{"formula": "ordered W0.5Mo0.5S2", "sg": "#187", "case": "+0.5% [0001] uniaxial strain", "xc": "PET-OMAD-S+D3(BJ) (machine-learned potential)", "lowest optical phonon frequency at Γ (imaginary shown as negative) [cm-1]": 36.12}